Calculated properties

Compound & Symmetry & System & Method & Remark & Result \\
\hline
bixbyite In$_{2}$O$_{3}$ & - & vanadium on the In site, charge +1, spin 1/2, on the In site with 6 O at a mean 2.19 Å, about C2 symmetry, nucleus: In with 6 O at 2.15 to 2.35 Å, 3.37 Å from the atom with the most spin, mean of 2 alike & DD-PBE0 on HSE06 geometries & - & quadrupole coupling eQVzz/h of ¹¹⁵In 213 MHz; net spin on the atom (in its Voronoi cell) 0.002 electrons \\
monoclinic HfO$_{2}$ & - & complex of In on the Hf site and N on the O site, charge +3, spin 1/2, on the O site with 3 Hf at a mean 2.08 Å, about C1 symmetry, nucleus: In with 6 O at 2.07 to 2.26 Å, part of the defect, 2.93 Å from the atom with the most spin & r²SCAN on HSE06 geometries & - & quadrupole coupling eQVzz/h of ¹¹⁵In 135 MHz; net spin on the atom (in its Voronoi cell) -0.001 electrons \\
tetragonal rutile SnO$_{2}$ & - & complex of In on the Sn site and In on the Sn site, charge +1, spin 3/2, about C1 symmetry, nucleus: In with 6 O at 2.07 to 2.30 Å, part of the defect, 2.29 Å from the atom with the most spin & r²SCAN on HSE06 geometries & a lower, rearranged state exists; a state with opposed spins is lower; the ground state is unsure & quadrupole coupling eQVzz/h of ¹¹⁵In 198 MHz; net spin on the atom (in its Voronoi cell) -0.010 electrons \\
β-Ga$_{2}$O$_{3}$ & - & complex of In on the Ga site and a Ga vacancy, charge -1, spin 1, on the Ga site with 4 O at a mean 1.84 Å and the Ga site with 6 O at a mean 2.00 Å, about Cs symmetry, nucleus: In with 6 O at 2.08 to 2.23 Å, part of the defect, 3.51 Å from the atom with the most spin & r²SCAN on HSE06 geometries & - & quadrupole coupling eQVzz/h of ¹¹⁵In 128 MHz; net spin on the atom (in its Voronoi cell) 0.000 electrons \\
InGaZnO$_{4}$ & P2/m & complex of Li on the Zn site and a F interstitial defect, Ga and Zn ordered in rows, charge -1, spin 1/2, about C1 symmetry, nucleus: In with 6 O at 2.14 to 2.23 Å, 5.04 Å from the atom with the most spin & PBEsol on HSE06 geometries & the sign means little, as η is near 1 & quadrupole coupling eQVzz/h of ¹¹⁵In -147 MHz \\
GaN & - & complex of In on the Ga site and Li on the Ga site, charge -1, spin 1/2, about Cs symmetry, nucleus: In with 4 N at 2.08 to 2.13 Å, part of the defect, 5.05 Å from the atom with the most spin & HSE06 & - & quadrupole coupling eQVzz/h of ¹¹⁵In -115 MHz; field-gradient asymmetry η 0.52; net spin on the atom (in its Voronoi cell) 0.002 electrons; net p spin on the atom (in its PAW sphere) 0.002 electrons; net d spin on the atom (in its PAW sphere) 0.001 electrons \\